Calculated properties

YCo2Ga3 (P6/mmm) / r2SCAN, from the Fermi surface / mean plasma frequency: 1.81 eV
ZrTi2N (P63/mmc, hexagonal) / r2SCAN, from the Fermi surface / mean plasma frequency: 3.42 eV